DFT results

MS2 predicts that orthorhombic germanium selenide (-4.5% uniaxial strain along [001], other dimensions held) (remark: doubtful: the gap is so narrow that the bands may be inverted) has an average electron effective mass of 0.21 mₑ.

DFT-r2SCAN predicts that Ba2CaWO6 (barium calcium tungstate) [I4/m, No. 87] (-4.5% biaxial strain in the (110) plane, other dimensions held) (remark: doubtful) has an average electron effective mass of 0.82 mₑ.

GFN1-xTB (tight binding) predicts that C5 Si4 Sn1 [R3m, No. 160] (+0.75% biaxial strain in the (10-10) plane) (remark: doubtful) has an average electron effective mass of 0.66 mₑ.

DFT-PBE predicts that Cd5 S6 Zn1 [Cm, No. 8] has an average electron effective mass of 0.12 mₑ.

DFT-PBEsol predicts that Cd1 S6 Zn5 [P3m1, No. 156] has an average electron effective mass of 0.16 mₑ.

LDA (VWN) gives Br1 Cl2 K3 [P-3m1, No. 164] (-2% biaxial strain in the (0001) plane) an average electron effective mass of 0.37 mₑ.

GLLB-SC predicts that Mo1 Te4 W1 [P-6m2, No. 187] has an average electron effective mass of 0.47 mₑ.

AM05 gives Ba1 O6 Pb1 Ti2 [Pmm2, No. 25] (-3% biaxial strain in the (100) plane) (remark: doubtful: it relaxed to a cell whose proportions differ from the given one's by over 8%) an average electron effective mass of 0.67 mₑ.